PaNH2 (space group Pmmn)
functional: r²SCAN
H NQCC (absolute value): 0.033 MHz
highest H NQR frequency: 0.030 MHz

LiGdCu2F8 (space group I422)
functional: r2SCAN+U
Gd NQCC (absolute value): 287 MHz
highest Gd NQR frequency: 143 MHz
electric field gradient Vzz at Cu: -17.1 ×10²¹ V/m²
electric field gradient asymmetry η at the copper nucleus: 0.03
Cu NQCC (absolute value): 90.7 MHz
highest Cu NQR frequency: 45.4 MHz

α-Ga2O3 (space group R-3c)
functional: r²SCAN
O NQCC (absolute value): 3.21 MHz
highest O NQR frequency: 0.904 MHz

Au6InMg (space group I4/mmm)
functional: r²SCAN
In NQCC (absolute value): 22.8 MHz
highest In NQR frequency: 3.80 MHz

Pd3SrZn2 (space group P6/mmm)
functional: r²SCAN
Pd NQCC (absolute value): 175 MHz
highest Pd NQR frequency: 51.9 MHz
electric field gradient Vzz at Zn: -7.24 ×10²¹ V/m²
electric field gradient asymmetry η at the zinc nucleus: 0.00
Zn NQCC (absolute value): 21.4 MHz
highest Zn NQR frequency: 6.41 MHz

Rb3SBr (space group Pnma)
functional: r2SCAN+rVV10
Br NQCC (absolute value): 21.8 MHz
highest Br NQR frequency: 12.4 MHz

Ba2VF8 (space group C2/m)
functional: r2SCAN+U
V NQCC (absolute value): 15.3 MHz
highest V NQR frequency: 3.24 MHz

Mg2O7PV (space group Cm)
functional: r²SCAN
V NQCC (absolute value): 11.1 MHz
highest V NQR frequency: 2.34 MHz
electric field gradient Vzz at P: 3.82 ×10²¹ V/m²
electric field gradient asymmetry η at the phosphorus nucleus: 0.19